Calculated properties

When Pt at an interstitial site in C-type O3Sc2 is calculated with DFT-HSE06 (remark: the guest may have taken a host atom's site), the closest platinum–oxygen distance, charge state -2 is 2.28 Å.
When an unsupported (011) nanosheet comprising 8 cationic layers of orthorhombic Pca21-Hf0.5Zr0.5O2 (P along c, Hf and Zr ordered on alternate planes, F⁻ adsorption on the positive side and F-for-O substitution on the negative side, 2 of each per 37 Å²) is calculated with r2SCAN+rVV10 (remark: not checked against measurements; it may have no barrier to the lower form; only metastable), the mean d(M–F_2c) at the P⁺ surface is 2.21 Å, the average Bader charge of 2-fold coordinated F on the positive polar surface is -0.78 e, the mean d(M–O_3c) at the P⁺ surface is 2.11 Å and the average Bader charge of 3-fold coordinated O on the positive polar surface is -1.29 e.
We ran rev-vdW-DF2 on the band of the Hf-O stretch of O bonded to Hf and two Zn (mixed with the symmetric Zn-O stretch of O bonded to Hf and two Zn; one mode per cell) at the reacting site before the step O-HfCl3* + H2O → O-HfCl2(OH)* + HCl (earlier: HfCl4 binds at O-H and loses Cl as HCl) on a-InGaZnO4 (6.9 OH/nm²) (cell area 1.2 nm²) (remark: not checked against measurements; one small patch, and a learned potential made the glass; other bonds also changed, which the equation doesn't show) and found that its surface-normal component of the infrared intensity per cell is 78 km/mol.
When P in Cmce (orthorhombic black phosphorus, a < c < b setting, relaxed uniaxial [100] tension) is calculated with r2SCAN+rVV10, the gap between the layers (at 12.5% tensile strain) is 3.001 Å, the gap between the layers (at 15% tensile strain) is 2.967 Å, the gap between the layers (at 17.5% tensile strain) is 2.952 Å and the gap between the layers (at 20% tensile strain) is 2.934 Å.
We ran HSE06 at r2SCAN's lattice on Si on La's site next to Zr on La's site in hexagonal La2O3 in P-3m1 (charge +2, C1 but nearly Cs symmetry, local vibrational mode: the 3rd highest of 4 found about its light atoms, mainly a stretch of O-Si) (remark: its lab check passed, but had no case like this) and found that its harmonic frequency ω is 831 cm-1.
We ran PBE0-D3(BJ)/SMD//B3LYP-D4 on the aqueous cleavage of the Si-O bond of Si(OSiH3)3-OH (a cluster model of SiO2) by OH⁻ with N(CH3)4⁺ (with 3 extra water molecules treated explicitly, 1 mol L⁻¹ preassembled etchant, via an associative pathway) (remark: this method missed its lab check) and found that its Gibbs free energy of activation ΔG‡ at 25 °C for the greatest climb from the reactants or any previously reached minimum is 70.9 kJ mol⁻¹ and its per-bond log10 TST rate (rate in s⁻¹) for 1 M preassociated etchant at T = 25 °C is 0.4.
We ran DFT-PBEsol on the polar Pca2₁ phase of ZrO2 with 6.25 cat.% Sn (biaxially strained (+2%) (111) film, one Zr30Sn2O64 special quasi-random supercell, monodomain state, direction 1 the long axis and direction 3 the polar axis, with P measured from fluorite) (remark: not checked against measurements) and found that its out-of-plane d33,f of a substrate-clamped film is -1.33 pm/V.
When Ga on Sb's site next to Te on Sb's site in zinc-blende GaSb in F-43m (charge -1, atom: Te with 4 Ga at 2.73 to 2.85 Å, part of the defect) is calculated with DFT-r2SCAN, the ground-state Bader charge of Te is -0.50 e.